{"formula": "Ca2Pt3PdZn4", "sg": "P-4m2", "xc": "r²SCAN", "density of states within about 0.4 eV of the Fermi energy [states/eV per atom]": 0.299}
{"formula": "perovskite KZnF3", "case": "Ba_K, site fraction 1/8", "xc": "GGA-PBEsol", "a-axis length [Å]": 4.100, "average distance from the dopant site to its 12 nearest neighbors [Å]": 2.812, "relative variation of the volume per atom [%]": 3.158}
{"formula": "Co2Cu2Al", "sg": "R-3m", "xc": "r²SCAN", "remark": "doubtful: a missing or small moment may come from starting with too little spin, or none", "a-axis length [Å]": 2.558, "length of lattice vector c [Å]": 29.81}
{"formula": "Ba3Ag2Sn2", "sg": "C2/m", "xc": "AM05", "density of states within about 0.2 eV of the Fermi energy [states/eV per atom]": 0.599}
{"formula": "Sr2ZnO3(001) surface", "sg": "C2/c", "case": "film thickness 11.8 Å", "xc": "GGA-PBEsol", "surface formation energy [J/m^2]": 1.0}
{"formula": "Co3Ag2", "sg": "P3m1", "xc": "HSE", "remark": "doubtful: the run may have ended in a false, metastable or unconverged electronic or spin state", "density of states within about 0.4 eV of the Fermi energy [states/eV per atom]": 0.345, "spin polarisation in the vicinity of the Fermi level [%]": -37.82}
{"formula": "Ru2Rh2Co5Pt", "sg": "C2/m", "xc": "MACE-MPA-0 (machine-learned potential)", "compression modulus [GPa]": 235}
{"formula": "Ag2HgGeS2Se2", "sg": "Fmm2", "xc": "HSE", "calculated energy band gap [eV]": 0.8}
{"formula": "TaWS2Se2", "sg": "R3m", "xc": "HSE06+D3(BJ)", "remark": "doubtful: the average over energy may be far from the value at the Fermi level itself, and can even change the other way", "density of states within about 0.4 eV of the Fermi energy [states/eV per atom]": 0.295}
{"formula": "CaHSBr(11-20) surface", "sg": "P6_3mc", "case": "film thickness 4.3 Å", "xc": "DFT-LDA", "ionisation energy [eV]": 7.0}
{"formula": "MgAl2Se2Te2", "sg": "C2", "xc": "DFT-LDA", "formation enthalpy [eV/atom]": -0.7}
{"formula": "tetragonal AuCo2Te4", "sg": "I41/amd, No. 141", "case": "neutral Te on the Au site, 28-atom simulation cell", "xc": "PBEsol+DMFT", "maximum long-time d-shell magnetic moment in the paramagnetic phase [Bohr magnetons]": 0.099, "largest instantaneous d-electron local moment [Bohr magnetons]": 1.325}
{"formula": "AuAsTe(100) surface", "sg": "C2/m", "case": "film thickness 11.5 Å", "xc": "vdW-DF3-opt1", "density of states within about 0.2 eV of the Fermi energy [states/eV per atom]": 0.158}
{"formula": "TaVN", "sg": "P3m1", "case": "neutral Vac_N, calculated in a cell of 27 atoms", "xc": "HSE", "density of states within about 0.4 eV of the Fermi energy [states/eV per atom]": 0.438}
{"formula": "MgAgBi", "case": "(110)-oriented film, ≈12 Å thick, Ag → Au substitution at the outermost Ag sites", "xc": "BEEF-vdW", "work function φ [eV]": 4.3}
{"formula": "Ca8RhAg2", "sg": "C2/m", "case": "(110) surface, 10.0 Å film", "xc": "SOGGA", "remark": "doubtful: it includes the strain energy of another functional's geometry", "surface formation energy [J/m^2]": 0.6}
{"formula": "MoPd7(100) surface", "sg": "I4/mmm", "case": "film thickness 9.7 Å", "xc": "GGA-PBEsol", "surface formation energy [J/m^2]": 2.1}
{"formula": "In6PAs5", "sg": "R3", "xc": "r2SCANh", "calculated largest eigenvalue gap in the neighborhood of the Fermi level [eV]": 0.775, "calculated energy gap between occupied and unoccupied states [eV]": 0.775}
{"formula": "CsAcS2", "sg": "R-3m", "xc": "r2SCAN+rVV10", "cell volume per atom [A^3/atom]": 35}
{"formula": "Mg3Cd3Se4Te2", "sg": "P3m1", "case": "neutral Mg_Se (site 2 of 4), calculated in a cell of 48 atoms", "xc": "r²SCAN", "remark": "doubtful", "maximum host-atom displacement Δr_max [Å]": 1.210}
{"formula": "Mg3Zn4O7", "sg": "Imm2", "case": "Ca_Mg (site 2 of 2), site fraction 1/6", "xc": "PBEsol+D3", "remark": "doubtful: it includes the strain energy of another functional's geometry", "substitution energy E_sub [eV]": -0.4}
{"formula": "RuPb2", "sg": "I4/mcm", "xc": "r²SCAN", "calculated density [g/cc]": 13.08, "average nearest-neighbor distance ⟨dNN⟩ [Å]": 2.886, "a-axis length [Å]": 6.639, "length of lattice vector c [Å]": 5.937, "average distance from Pb to its 15 nearest neighbors [Å]": 3.346}
{"formula": "CaInGe", "sg": "P63/mmc", "case": "Ba substituting for Ca (next to 6 Ge), 1 in 12", "xc": "HSE", "remark": "doubtful: it includes the strain energy of another functional's geometry", "substitution energy E_sub [eV]": -0.4}
{"formula": "HfZrNi4", "sg": "F-43m", "case": "neutral Hf_Ni, 24-atom supercell, elemental reference states", "xc": "GGA-PBEsol", "energy of formation [eV]": 1.0}